Calculated properties

* Zr4Si3Sb5 (P-4m2): r²SCAN bulk modulus 106 GPa
* ErFe2Si2 (I4/mmm), (105) surface plane: r²SCAN surface energy 1.91 J/m2